* periclase (MgO), complex formed by H in an interstitial position and H in an interstitial position, charge 0, atom: Mg with 6 O at 1.92 to 2.14 Å, 2.6 Å from the defect: r²SCAN ΔSCF (remark: such values missed their lab check, which had only other elements; the frozen core may make Mg's shifts 10 to 20% too large) core-level Mg 2p binding-energy shift (relative to the perfect crystal) -0.25 eV, initial-state part of the Mg 2p shift (relative to the perfect crystal) -0.22 eV, final-state (screening) part of the Mg 2p shift (relative to the perfect crystal) -0.03 eV
* wurtzite ZnO (P6_3mc), complex formed by a Mg-on-Zn substitution and a Si-on-Zn substitution, charge +2, atom: Mg with 4 O at 1.94 to 2.06 Å, part of the defect: r²SCAN ΔSCF (remark: such values missed their lab check, which had only other elements; the frozen core may make Mg's shifts 10 to 20% too large) core-level Mg 2p binding-energy shift (relative to Mg on Zn's site at charge 0) 1.16 eV, initial-state part of the Mg 2p shift (relative to Mg on Zn's site at charge 0) 1.11 eV, final-state (screening) part of the Mg 2p shift (relative to Mg on Zn's site at charge 0) 0.05 eV
* InGaZnO4 (P2/m), Mg on Zn's site next to Zn on Ga's site, Ga and Zn ordered in rows, charge -1, atom: Mg with 5 O at 1.94 to 2.12 Å, part of the defect: HSE06 ΔSCF on r²SCAN geometries (remark: such values missed their lab check, which had only other elements; the frozen core may make Mg's shifts 10 to 20% too large) core-level Mg 2p binding-energy shift (relative to Mg on Zn's site at charge 0) -0.57 eV
* α-quartz SiO2 (P3_221), complex formed by a Mg-on-Si substitution and a Mg-on-Si substitution, charge 0, atom: Mg with 4 O at 1.88 to 2.16 Å, part of the defect: HSE06 ΔSCF on r²SCAN geometries (remark: such values missed their lab check, which had only other elements; the frozen core may make Mg's shifts 10 to 20% too large) core-level Mg 2p binding-energy shift (relative to Mg on Si's site at charge -2) 4.36 eV
* beta-Ga2O3, complex formed by a Mg-on-Ga substitution and a missing O atom, charge -1, on the O site with 3 Ga at 1.84 to 1.94 Å and the Ga site with 6 O at 1.94 to 2.07 Å, atom: Mg with 5 O at 1.97 to 2.09 Å, part of the defect: PBEsol ΔSCF on r²SCAN geometries (remark: such values missed their lab check, which had only other elements; the frozen core may make Mg's shifts 10 to 20% too large) core-level Mg 2p binding-energy shift (relative to Mg on Ga's site at charge -1) 0.43 eV
* HfZrO4 (Pc), Mg on Hf's site next to a vacancy of O, polar orthorhombic phase, Hf and Zr in alternate (001) planes, charge 0, on the O site with 2 Hf at 2.04 to 2.13 Å and 1 Zr at 2.17 Å, atom: Mg with 6 O at 2.04 to 2.42 Å, part of the defect: HSE06 ΔSCF on r²SCAN geometries (remark: such values missed their lab check, which had only other elements; the frozen core may make Mg's shifts 10 to 20% too large) core-level Mg 2p binding-energy shift (relative to Mg on Hf's site at charge -2) 0.46 eV
* wurtzite GaN, complex formed by a B-on-Ga substitution and a Mg-on-Ga substitution, charge -1, atom: Mg with 4 N at 2.02 to 2.09 Å, part of the defect: PBEsol ΔSCF on r²SCAN geometries (remark: such values missed their lab check, which had only other elements; the frozen core may make Mg's shifts 10 to 20% too large) core-level Mg 2p binding-energy shift (relative to Mg on Ga's site at charge -1) 0.19 eV